Q: What does MACE-MPA-0 (machine-learned potential) give for BaO6SnTi2 in Pmm2 (remark: doubtful: it relaxed to a cell whose proportions differ from the given one's by over 8%)?
A: The lowest optical phonon frequency at Γ (imaginary shown as negative) is 86.87 cm^-1.

Q: What does optB86b-vdW give for HfO6Ta2 in P-3m1 (at the lattice parameters of HfZr2O6)?
A: The density of electronic states g(E) within roughly 0.2 eV on either side of the Fermi level is 0.473 states/eV per atom.

Task: estimate the r²SCAN result for GaAl5N3As3 in P3m1.
Answer: C33 208.1 GPa, C44 51.59 GPa, Voigt-Reuss-Hill Poisson ratio ν_VRH 0.289, polycrystalline P-wave velocity 6.620 km s⁻¹, transverse acoustic velocity vT in polycrystalline form 3.607 km s⁻¹ and Debye temperature from elastic constants 476.1 K

Q: What does PBEsol give for Nb2O5 in Pmm2 ((010) biaxial strain, ε = +1%)?
A: The cell parameter a is 3.846 angstrom, the lattice parameter b is 7.268 angstrom, the c-axis lattice parameter is 6.246 angstrom, the calculated density is 5.056 g cm⁻³, the average nearest-neighbor distance ⟨dNN⟩ is 1.923 angstrom and the minimum distance from Nb to its nearest neighbors is 1.886 angstrom.
As measured, unstrained Nb2O5 (phase not stated) has a density of 4.47 g/cm³.

Q: What does GFN1-xTB (tight binding) give for ordered Ge0.25Si0.75 in P3m1 (biaxially strained by +2.4% in the (0001) plane, cell otherwise fixed)?
A: The harmonic mean of the directional hole effective masses is 0.295 m_e, the strain energy per atom is 14.51 meV/atom and the mean biaxial stress (tension positive) is 3.979 GPa.

Task: estimate the optB88-vdW result for Co2Cu3 in R-3m (+1% biaxial strain in the (0001) plane).
Answer: total magnetic moment per atom 0.61 μB/atom

Task: estimate the PBEsol result for Ag3Br2I in P-6m2 (remark: without LO-TO splitting).
Answer: highest-frequency Γ mode without LO–TO splitting 141 cm^-1

Q: What does PBE give for Co3Pt18Ti6Zr in P-3m1?
A: The cell volume per atom is 15.1 Å3/atom.

Task: estimate the r²SCAN result for CN2Ti3 in Cmcm.
Answer: cell volume per atom 9.7 Å3/atom

Q: What does PBEsol give for Co11Nb5 in P4mm?
A: The total magnetic moment per atom is 0.20 μB/atom.

Q: What does r²SCAN give for SiGe3O8 in C2 (-2% uniaxial strain along [010])?
A: The maximum distance from O to its first-shell neighbors is 1.750 angstrom and the average lateral strain is 0.388 %.

Q: What does r2SCAN+D3(BJ)+SOC give for Sn3Y in Fm-3m (under 3 GPa)?
A: The density of electronic states g(E) within roughly 0.2 eV on either side of the Fermi level is 0.661 states/eV per atom.

Q: What does PET-OMat-S (machine-learned potential) give for Co7Ir3 in P3m1 (remark: without LO-TO splitting)?
A: The highest-frequency Γ mode without LO–TO splitting is 279 cm^-1.

Q: What does PBE give for a sheet of Ge2PBr (-1.2% uniaxial strain along a shortest lattice vector) (remark: doubtful)?
A: The harmonic mean of the directional hole effective masses is 0.463 m_e.

Task: estimate the r²SCAN result for a sheet of LiGaTe2 (on the lattice of InGaTe2) (remark: doubtful).
Answer: work function φ 6.35 eV

Q: What does PBEsol give for ordered CdSe0.75S0.25 in Pm-3m ((001) biaxial strain, ε = -1%)?
A: The cell volume per atom is 21.3 Å3/atom.